Q: What does r2SCAN+rVV10 give for the reaction B-N + H2 → B-H + H-N of one molecule with one B-N bond in amorphous sp²-bonded BN (at one 1.46 Å bond picked as typical, with the attacked B bonded to 3 N, and the leaving N to 3 B at angles of 119° and 129° to the bond) (remark: barely checked against measurements; the glass is a bond-switching model; probably about 0.2 eV too low, to judge by coupled cluster on molecules; the attacked bond doesn't fully break)?
A: The transition-state energy relative to the gas-phase molecule and pristine glass is 1.92 eV and the energy barrier relative to the most stable pre-reaction complex at the bond is 2.08 eV.

Q: What does PBEsol on HSE06 geometries give for interstitial N (N_i) in β-N4Si3 (charge 0, spin 1/2, about Cs symmetry, nucleus: Si with 4 N at 1.72 to 1.74 Å, 4.25 Å from the atom with the most spin, mean of 2 alike)?
A: The spin-up minus spin-down electron count in the atom's Voronoi cell is 0.003 electrons.

Q: What does HSE06 on r2SCAN geometries give for an O atom (bonded to 4 Zn at 1.90 to 2.11 Å) in amorphous In-Zn-O with In:Zn = 2:1 (non-defective cell, melt-quench realization 1) (remark: such values missed their lab check; a learned potential made the glass)?
A: The ¹⁷O QCC (C_Q) is 2.91 MHz.

Task: estimate the DFT-r2SCAN result for SnO2 (P42/mnm) with a substitutional zirconium concentration of 1.7×10²¹ cm⁻³ (6.25% of the tin positions) (without spin-orbit coupling, periodic arrangement of neutral dopant atoms, undoped bulk r2SCAN cell dimensions) (remark: not checked against measurements).
Answer: ratio of free-carrier concentration in the host bands to dopant concentration 0.00

Q: What does HISS give for a substitutional Pd impurity at the Si site (Pd_Si) in zincblende Si0.5Ge0.5 (alloy with ordered site occupancy, spin-only moment 1 μ_B at charge state +1, 0 μ_B at charge state 0) (remark: the same atoms are lower as another defect; the spin is unsure; a lower electronic state was found; such values missed their lab check)?
A: The reorganization energy in charge state +1, from the optimized geometry of charge state 0 is 0.16 eV, the dimensionless Huang–Rhys coupling constant S for the defect relaxing in charge state +1 from its charge 0 geometry is 16, the effective phonon frequency ħΩ for charge state +1 in the +1/0 configuration coordinate diagram is 10 meV, the reorganization energy in charge state 0, from the optimized geometry of charge state +1 is 0.24 eV, the dimensionless Huang–Rhys coupling constant S for the defect relaxing in charge state 0 from its charge +1 geometry is 19 and the effective phonon frequency ħΩ for charge state 0 in the +1/0 configuration coordinate diagram is 12 meV.

Task: estimate the transition-state theory on rev-vdW-DF2//r2SCAN+rVV10 result for the reaction HfCp(NMe2)3 → Hf(C5H5)(NMe2)2* + NMe2* (HfCp(NMe2)3 = (cyclopentadienyl)tris(dimethylamido)hafnium) at a full inhibitor layer of 1-hexyne (bound by BuCCH → C6H9* + ½ H2; 6.3 per nm²), less one molecule per cell, on bare Ru(0001) (1.57 nm² cell, gas at 10 Pa) (remark: not checked against measurements; a structure isn't fully relaxed; a surface atom is drawn up, over an unknown barrier; from a constrained structure, not a true saddle; the final products' energy is unknown; with estimated vibrations).
Answer: common logarithm of the net per-site reaction rate in s⁻¹ at 150 °C, competition from other reactions ignored -85.5, common logarithm of the net per-site reaction rate in s⁻¹ at 250 °C, competition from other reactions ignored -70.5 and common logarithm of the net per-site reaction rate in s⁻¹ at 350 °C, competition from other reactions ignored -60.3

Q: What does r2SCAN+rVV10 give for the reaction SiMe3(NMe2) → SiMe3* + NMe2* (dissociative adsorption) on clean (001) facet of monoclinic WO3 (surface cell area 1.08 nm²) (remark: a structure isn't fully relaxed)?
A: The Si–O distance for the bond formed in the reaction, in the product is 1.69 angstrom and the N–W distance for the bond formed in the reaction, in the product is 2.03 angstrom.

Task: estimate the HSE06 on r2SCAN geometries result for an O atom (bonded to 2 In, 1 Ga and 1 Zn; 2.93 Å from the defect) at an O vacancy (charge +2; the missing O was bonded to 2 In, 1 Ga and 1 Zn; nearest metals Zn at 2.0 Å, In at 2.3 Å, In at 2.4 Å, Ga at 2.5 Å and Ga at 2.7 Å) in amorphous In-Ga-Zn oxide (In:Ga:Zn = 4:2:3) (remark: such values missed their lab check; a learned potential made the glass).
Answer: ¹⁷O QCC (C_Q) 2.94 MHz

Q: What does DFT-r2SCAN give for an O atom (bonded to 3 Ga; 3.54 Å from the defect) at interstitial H (charge +1; as a hydroxyl; nearest metals Ga at 2.3 Å, Ga at 2.6 Å, Ga at 2.6 Å, Ga at 2.7 Å and Ga at 2.9 Å) in amorphous In-Ga-O with In:Ga = 1:5 (remark: not checked against measurements; a learned potential made the glass; without the cell's charged background, about 0.2 eV higher per unit of positive charge; with the core hole its sign may differ)?
A: The initial-state ΔBE(O 1s) vs. the O mean in the defect-free film is 0.50 eV and the initial-state ΔBE(O 1s) vs. the same atom without the defect is 0.58 eV.

Q: What does r2SCAN+rVV10 give for the reaction HfCl3* + F* → Hf vacancy + HfFCl3(g) at a top Hf atom (originally bonded to already come out onto the surface, 6.3 Å from its site, and has 6 F) on fluorinated m-HfO2(-111) with 18.3 F/nm² (after surface restructuring, in a cell of 1.31 nm²) (remark: not checked against measurements; the surface has many rebuilt forms, and lower ones may exist; the surface is metastable, as it has a lower form)?
A: The desorption energy (E_des) of the etch product is 2.68 eV.

Q: What does r2SCAN+rVV10 give for a hexagonal wurtzite GaN(0001) slab between the N-terminated (111) surfaces of two HfN electrodes shorted together (monodomain film of 8 cation layers, rocksalt HfN electrodes strained to the film lattice, sharp interfaces, layer index increasing along P) (remark: not checked against measurements; an electrode reconstructed)?
A: The local density of states at the Fermi energy in cation plane 1 is 0.012 per eV per cation, the local density of states at the Fermi energy in cation plane 2 is 0.00085 per eV per cation, the local density of states at the Fermi energy in cation plane 3 is 0.00018 per eV per cation, the local density of states at the Fermi energy in cation plane 4 is 3.5e-05 per eV per cation, the local density of states at the Fermi energy in cation plane 5 is 8.3e-05 per eV per cation and the local density of states at the Fermi energy in cation plane 6 is 0.00030 per eV per cation.

Q: What does RPA@PBEsol//r2SCAN+rVV10 give for CF2 on amorphous SiO2 with 4.1 OH/nm² (0.69 intact molecules per nm²) (remark: not checked against measurements; one small patch, and a learned potential made the glass; the surface is metastable, as it has a lower form; at best metastable, as a reacted form is lower in r2SCAN+rVV10)?
A: The E_ads (negative for stable adsorption) is -0.34 eV.

Task: estimate the rev-vdW-DF2//r2SCAN+rVV10 result for the reaction Br(g) → Br(surface) on initially clean Al(111) after adsorption of 7.3 Br atoms per nm² (surface unit cell of 0.83 nm²) (remark: r2SCAN+rVV10 missed its lab check; a rebuilt layer, which a real surface needn't reach).
Answer: coverage-averaged reaction energy, 0 → this coverage -3.02 eV

Task: estimate the DFT-r2SCAN result for Au2La (P6/mmm, no. 191) (at the r2SCAN equilibrium geometry) (remark: the lattice has imaginary phonons at 295 K in one or more functionals).
Answer: (ρ₀λ)_a, constant mean free path 10.9 ×10⁻¹⁶ Ω m², c-axis ρ₀λ figure of merit in the constant-mean-free-path approximation 16.4 ×10⁻¹⁶ Ω m² and resistivity × mean free path (constant MFP, based on direction-averaged conductivity) 12.3 ×10⁻¹⁶ Ω m²

Task: estimate the PBEsol ΔSCF on HSE06 geometries result for a Zn atom (bonded to 4 O at 1.85 to 2.10 Å; 2.1 Å from the defect's centre; 1.4 Å into the amorphous HfO2 from the interface) at an O vacancy with added 2 F (charge 0; 0.8 Å into the amorphous HfO2 from the interface) in a stack of a-HfO2-coated a-InGaZnO4 (remark: atoms' shifts narrowly missed their lab check; one small model of the interface; includes a wider rearrangement of the stack; atoms move off their sites).
Answer: Zn 2p binding energy shift with respect to the same atom without the defect 0.08 eV, Zn 2p core-level shift in the initial-state approximation, with respect to the same atom in the absence of the defect 0.18 eV and final-state (screening) contribution to the Zn 2p binding energy shift relative to the same atom in the defect-free structure -0.10 eV

Q: What does ωB97M-V/C-PCM//B3LYP-D4 give for the aqueous oxidation of the Si-Si bond of SiH-Si under the dimer of a nine-atom cage cut from Si(100) and capped with H (a cluster model of silicon) by peracetic acid (one-step oxidation, [etchant] = 1 M, 3 extra explicit H2O) (remark: this method missed its lab check)?
A: The Gibbs energy of activation at 25 °C taken as the largest increase from the reactants or any preceding minimum is 128.2 kJ/mol and the log10 of the Eyring rate constant per bond (s⁻¹) at 25 °C and 1 M etchant is -9.7.